Calculated properties

## K5Na3Ta3Nb5O24 (P1)
DD-r2SCANH with spin-orbit coupling results
difference between the lowest direct and fundamental band gaps (E_dir − E_g) in DD-r2SCANH: 0.00 eV

## tetragonal Ba₂PbO₄(001)/cubic InP(100) heterostructure
r2SCAN+rVV10 with HSE06 band edges results
valence band offset E_v(Ba₂PbO₄) − E_v(InP): -1.93 eV
conduction band offset E_c(Ba₂PbO₄) − E_c(InP): -0.898 eV

## CaRhIn₄ (Pmma, #51)
DFT-r2SCAN results
ΔE_f: -0.52 eV per atom

## Ga₄Bi₃As (P4̄3m, #215)
r2SCAN+rVV10 results
calculated energy band gap: 0.00 eV

## GaAs(001) contacted by Ni₂Si
r2SCAN with HSE06 band edges results
remark: this method failed a lab check: a barrier's change between two contacts on one III–V crystal; this method failed a lab check: a barrier's change between two nitrides or other such compounds on Si or Ge
n-type Schottky barrier: 0.704 eV
p-type Schottky barrier: 0.522 eV

## pyrite-type PtAs₂(110)/hexagonal MoSe₂(0001) heterostructure
r2SCAN+rVV10 with HSE06 band edges results
valence band offset E_v(PtAs₂) − E_v(MoSe₂): 0.0959 eV

## CdS/CdSe₀.₃₁₂₅S₀.₆₈₇₅ heterojunction, (001) orientation, at the in-plane lattice constant of InP
HSE06 with spin–orbit coupling results
conduction band offset E_c(CdSe0.3125S0.6875) − E_c(CdS): -0.0492 eV
valence band offset E_v(CdS) − E_v(CdSe0.3125S0.6875): -0.256 eV
calculated band gap E_g of CdS: 2.09 eV
calculated band gap E_g of CdSe0.3125S0.6875: 1.79 eV

## ZnC₄O₄·2H₂O (C2/c, #15)
r2SCAN+rVV10 results
ρ: 2.43 g cm⁻³
formation energy ΔE_cp relative to the most competing phases: 229 meV atom⁻¹
cohesive energy: 4.81 eV per atom

## phase III KNO₃(112̄0) with a fcc Au(111) overlayer
r2SCAN+rVV10 results
remark: this method failed a lab check: work of separation
ideal work of separation: 0.323 J m⁻²

## hexagonal Ru(101̄0) with a δ-Ni₂Si(101) overlayer, fit 4
r2SCAN+rVV10 results
ideal work of separation: 4.88 J m⁻²
d_min (film–substrate): 2.35 angstrom
contact potential: 0.119 eV

## α-Pt₂Si(101) with a fcc Pt(100) overlayer, fit 3
r2SCAN+rVV10 results
ideal work of separation: 3.41 J m⁻²
d_min (film–substrate): 2.42 angstrom
contact potential: 0.748 eV

## P63/mmc C(0001) on F-43m BeSe(110)
r2SCAN+rVV10 with HSE06 band edges results
remark: this method failed a lab check: a barrier's change between two metals on one substrate
n-type Schottky barrier: 1.25 eV
p-type Schottky barrier: 2.08 eV